compound, case, functional, remark, net spin moment (charge state +1) [μB], "length of the O atom's shortest bond, to Si (charge state +1) [Å]", intrinsic atomic orbital (IAO) charge of the O atom (charge state +1) [e], "largest Hirshfeld spin of one atom, on C (charge state +1) [μB]"
O_i near the SiO2/4H-SiC(1-100) interface, "0.1 Å inside a-SiO2 from interface 2, Si coordination number 3 (q = +2) and 2 (q = -2)", HSE06, one site in one model; the defect moves or rebonds away from this site, 1, 1.707, -0.80, 0.53